First-principles data

[PET-OMAD-S (machine-learned potential)] Sb3AlPAs3 (#6), on the lattice of In3AlPAs3: lowest zone-centre optic mode frequency (negative when imaginary) = 27.82 cm⁻¹
[DFT-LDA] AsGa2AlN4 (#115): lowest zone-centre optic mode frequency (negative when imaginary) = -171.8 cm⁻¹
[DFT (PBEsol)] Be12Ta (#139) (remark: doubtful: the k-mesh, or the interpolation on it, may be too coarse): a-axis length = 7.308 Å, c-axis lattice parameter = 4.199 Å; vs experimental value: a = 7.334, c = 4.267 Å (ThMn12 type)
[PET-OMat-S (machine-learned potential)] Ni3Cu (#139): average volume per atom = 11 Å3/atom
[DFT-LDA] Re2Te3S, ultrathin sheet, on the lattice of W2Te3S: density of electronic states g(E) within roughly 0.2 eV on either side of the Fermi level = 0.407 states/eV per atom
[HSE06@PBE] potassium chloride (#225), at 3 GPa: computed minimum vertical band gap = 6.992 eV; vs experimental value: KCl (Fm-3m) at ambient pressure: band gap = 8.4 eV (direct)
[DFT (PBE)] Si2GeO6 (#21), +3% biaxial strain in the (001) plane: computed band gap = 4.3 eV
[DFT-LDA] K2RbBiCl6 (#225), at 4.5 GPa: orientationally averaged effective hole mass (harmonic average) = 0.616 mₑ
[PET-OMat-S (machine-learned potential)] Ca4GeBr4 (P-43m) (remark: without LO-TO splitting): ω_max(Γ) = 212 cm⁻¹
[rev-vdW-DF2] BAs (P63/mmc): a-axis length = 3.389 Å, c-axis lattice parameter = 7.324 Å, density = 3.909 g/cm^3, mean distance to the closest neighbouring atom = 1.957 Å, d_min(B–first shell) = 1.957 Å, longest B–neighbour distance in the first coordination sphere = 1.957 Å; vs experimental value: BAs (zincblende, F-43m): density = 5.22 g/cm³ (300 K)
[DFT (PBE)] BaNCSCl (#11): lowest zone-centre optic mode frequency (negative when imaginary) = 55.42 cm⁻¹, average electronic part of the relative permittivity = 3.317, directionally averaged long-wavelength refractive index = 1.821
[r2SCAN meta-GGA] NbN (P63/mmc), on the lattice of HfN: lowest zone-centre optic mode frequency (negative when imaginary) = 111.5 cm⁻¹